Computed values

DFT (LDA) run on CsCa2TaO5 (Immm) (remark: doubtful: it includes the strain energy of another functional's geometry) finished: enthalpy of formation = -3.2 eV/atom
DFT-PBEsol run on In3P2N (Imm2) finished: enthalpy of formation = -0.1 eV/atom
optB88-vdW run on Ta2WMo2C5 (P3m1) (remark: doubtful: it includes the strain energy of another functional's geometry) finished: enthalpy of formation = -0.2 eV/atom
mBEEF run on AgIn4AlTe8 (P-42m) (remark: doubtful: it includes the strain energy of another functional's geometry) finished: enthalpy of formation = -0.4 eV/atom
AM05 run on MgTiAgIn (P4mm) finished: enthalpy of formation = -0.1 eV/atom
DFT-PBEsol run on NbTiMo2Si4 (Pm) finished: enthalpy of formation = -0.5 eV/atom
DFT-HSE06 run on Lu3Zr2N4 (P-3m1) (remark: doubtful: it includes the strain energy of another functional's geometry) finished: enthalpy of formation = -1.6 eV/atom
r2SCAN+D3(BJ) run on MgInAlO4 (Imma) finished: enthalpy of formation = -2.7 eV/atom